DFT results

zinc-blende GaAs in F-43m, tantalum interstitial, charge +1, spin 1, about C3v symmetry, nucleus: As with 4 Ga at 2.45 to 2.59 Å and 1 Ta at 2.89 Å, 2.89 Å from the atom with the most spin, mean of 3 alike; DD-PBE0 on HSE06 geometries (remark: the isotropic part lacks core polarization); A_iso(⁷⁵As) -13.0 MHz; ⁷⁵As anisotropic hyperfine constant b (A∥ = a + 2b) 7.38 MHz